DFT results

## C15 Cr2Nb (Fd-3m)
DFT (LDA) results
length of lattice vector a: 6.815 Å
expt.: a = 6.99 Å (MgCu2 type)